DFT results

DFT-r2SCAN predicts that a bismuth substitutional on tin (BiSn) in La3Y2Sn3 [P6_3/mcm] (site fraction 1/12) has a substitution energy E_sub of -0.3 eV.
AM05 predicts that Ta substituting for Ti in SnB2TiO6 [R-3] (1 in 4) (remark: doubtful: it includes the strain energy of another functional's geometry) has a substitution energy E_sub of 2.1 eV.
DFT-PBEsol predicts that a copper substitutional on niobium (CuNb) in cubic double perovskite strontium aluminum niobate (site fraction 1/4) has a substitution energy E_sub of 11.2 eV.
PET-MAD-S 1.6 (machine-learned potential) gives a rhodium substitutional on cadmium (RhCd) in chalcopyrite cadmium tin arsenide (site fraction 1/8) a substitution energy E_sub of 1.0 eV.
rev-vdW-DF2 predicts that a tungsten substitutional on hafnium (WHf) in ScHfPt4In2 [P-6m2] (site fraction 1/4) (remark: doubtful: it includes the strain energy of another functional's geometry) has a substitution energy E_sub of 3.4 eV.
PET-OMat-S (machine-learned potential) gives a thallium substitutional on indium (TlIn) in Hf2Au2In [P4_2/mnm] (site fraction 1/8) a substitution energy E_sub of 0.7 eV.
PET-OMAD-S+D3(BJ) (machine-learned potential) predicts that a niobium substitutional on hafnium (NbHf) in hafnium trisulfide [P2_1/m] (site fraction 1/12) has a substitution energy E_sub of 1.6 eV.
DFT-PBEsol gives a tungsten substitutional on molybdenum (WMo) in Rb2MoO2S2 [C2/c] (site fraction 1/4) (remark: doubtful: two programs disagree under PBEsol) a substitution energy E_sub of -0.4 eV.
r²SCAN+SOC predicts that an antimony substitutional on silicon (SbSi) (site 3 of 6) in PtSi3P2 [P1] (site fraction 1/24) (remark: doubtful: it includes the strain energy of another functional's geometry) has a substitution energy E_sub of 2.0 eV.
r²SCAN+SOC gives an aluminum substitutional on zinc (AlZn) in Y2Ni3ZnGe4 [P-4m2] (site fraction 1/4) (remark: doubtful: it includes the strain energy of another functional's geometry) a substitution energy E_sub of -0.3 eV.
AM05 gives a silicon substitutional on phosphorus (SiP) (site 3 of 4) in In2PAs [P3m1] (site fraction 1/12) (remark: doubtful: it includes the strain energy of another functional's geometry) a substitution energy E_sub of 1.5 eV.
DFT-r2SCAN predicts that a ruthenium substitutional on germanium (RuGe) in perovskite zinc metagermanate [Pnma] (site fraction 1/8) has a substitution energy E_sub of 2.4 eV.